First-principles data

Task: estimate the HSE06@PBE result for MgZnTe2 (R3m) (at 1.5 GPa).
Answer: theoretical lowest direct bandgap 2.331 eV